First-principles data

Within r2SCAN+rVV10, an unsupported (010) thin film of β-phase (C2/m) Ga2O3 with a thickness of 10 cation layers (12.2 × 3.0 × 5.8 Å cell setting, bare surfaces, lateral lattice parameters relaxed, areas from the unrelaxed slab) (remark: not checked against measurements) is found to have a mean cation–anion bond length in cation layer 1 (numbered from the surface, average of the two faces) of 1.916 Å, a mean cation–anion bond length in cation layer 2 (numbered from the surface, average of the two faces) of 1.895 Å, a mean cation–anion bond length in cation layer 3 (numbered from the surface, average of the two faces) of 1.927 Å, a mean cation–anion bond length in cation layer 4 (numbered from the surface, average of the two faces) of 1.927 Å and a mean cation–anion bond length in cation layer 5 (numbered from the surface, average of the two faces) of 1.927 Å. a freestanding (101)-oriented monoclinic HfO2 (P21/c) thin film with a thickness of 8 cation layers (with 3 adsorbed H2O per face in a 41 Å² surface unit cell) was studied in r2SCAN+rVV10 (remark: not checked against measurements), where its mean cation–anion bond length in cation layer 1 (numbered from the surface, average of the two faces) equals 2.095 Å, its mean cation–anion bond length in cation layer 2 (numbered from the surface, average of the two faces) equals 2.127 Å, its mean cation–anion bond length in cation layer 3 (numbered from the surface, average of the two faces) equals 2.123 Å and its mean cation–anion bond length in cation layer 4 (numbered from the surface, average of the two faces) equals 2.123 Å.